Calculated properties

- In6B (C2/m): r²SCAN average volume per atom 23.9 Å³ per atom
- double perovskite Ca2CrO6Os: r²SCAN+U average volume per atom 11.2 Å³ per atom
- Fe4GeO8 (P6_3mc, #186): r²SCAN average volume per atom 10.6 Å³ per atom
- BiCuO3 (R3c, #161): r²SCAN+U average volume per atom 11.8 Å³ per atom
- Ga2Ge3RuTi3 (P1, #1): r²SCAN average volume per atom 16.3 Å³ per atom
- AuHg2IrRh2Y2 (Pmmm, #47): r²SCAN+rVV10 average volume per atom 18.1 Å³ per atom
- CaIn2 (Fd-3m, #227): r²SCAN average volume per atom 26.8 Å³ per atom
- Nb8Mn12Be3Zn (P2/m): r²SCAN average volume per atom 13.9 Å³ per atom
- BiNiO2F (Cc): r²SCAN+rVV10 average volume per atom 12.5 Å³ per atom
- BeAl2Ge2As4 (P1): r²SCAN+rVV10 average volume per atom 21.4 Å³ per atom
- CoCuO2Rb (P-42_1m, #113): r²SCAN+U average volume per atom 16.8 Å³ per atom
- Sc2Ta3Ir5 (P21/m): r²SCAN average volume per atom 16.3 Å³ per atom
- FeGaB (Cmcm): r²SCAN average volume per atom 10.3 Å³ per atom
- Ir3TiW4 (P-6m2, #187): r²SCAN average volume per atom 15.1 Å³ per atom
- SiW5 (P4/mmm, #123): r²SCAN average volume per atom 15.3 Å³ per atom
- Ga2CrO5 (C2/c): r²SCAN+U average volume per atom 9.8 Å³ per atom